First-principles data

According to DFT (r2SCAN), hexagonal TiCoSi in P-62m (strained +0.75% in shear between [11-20] and [0001]) has a density of states within about 0.2 eV of the Fermi level of 0.656 states/eV per atom, an energy relative to the unstrained cell of 0.316 meV/atom and a shear stress of 1.046 GPa. At the DFT (r2SCAN) level, triclinic C18H16N2S4 in P-1 (remark: doubtful) shows a mean electronic relative permittivity of 4.303 and a long-wavelength refractive index (mean over directions) of 2.074. According to DFT (PBEsol), hexagonal Ba5As3 in P6_3/mcm has a density of states within about 0.4 eV of the Fermi level of 0.436 states/eV per atom. According to DFT (PBEsol), rhombohedral RuCo3Ni in R3m has a formation energy of 0.12 eV/atom. According to PET-OMAD-S+D3(BJ) (machine-learned potential), monoclinic C4O2Se4 in P2_1/c (remark: doubtful: it relaxed to a cell whose proportions differ from the given one's by over 8%) has a volume of 17.2 Å³/atom. At the HISS level, Mn2N in P63/mmc (remark: without LO-TO splitting) shows a highest zone-center phonon frequency of 662 cm-1. According to DFT (PBEsol), cubic lanthanum phosphide (LaP) in Fm-3m (same cell size and shape as AmP) has a mean distance to the nearest neighbour of 2.816 Å and a mean distance from the La site to its 6 nearest neighbours of 2.816 Å. According to DFT (PBEsol), Zn5Se4Te in R3m has a hole mass (harmonic mean over directions) of 0.240 m_e.